| Crystal | Symmetry | System | Method | Remark | Effective mass of electrons [m₀] |
|---|---|---|---|---|---|
| BaMgPH | No. 156 | - | mBEEF | - | 0.52 |
| CsMgInBr2Cl4 | No. 5 | - | DFT (PBEsol) | - | 0.71 |
| SrAu2O2 | I41/amd | - | DFT (PBEsol) | - | 0.11 |
| InSbGeTe4 | No. 160 | - | r2SCAN+rVV10 | doubtful: the gap is so narrow that the bands may be inverted | 0.17 |
| Ba2AgCuTe2F2 | No. 115 | - | r2SCAN+D3(BJ)-ATM | - | 0.34 |
| Rb2YScS4 | No. 10 | - | DFT (PBEsol) | doubtful | 0.60 |
| Sr2Zn2OSe2F2 | I4/mmm | - | r2SCAN+D4 | - | 0.36 |
| CsRbCdSnCl6 | No. 146 | - | AM05 | - | 0.35 |
| LuSb2O4Cl | No. 123 | - | DFT (PBEsol) | - | 0.25 |
| ScAlN2 | No. 160 | at a pressure of 4 GPa | DFT (r2SCAN) | doubtful | 1.71 |
| BaCaAuSb | No. 216 | - | TM | - | 0.15 |
| MgSiO3 | R3c | - | DFT (PBEsol) | - | 0.43 |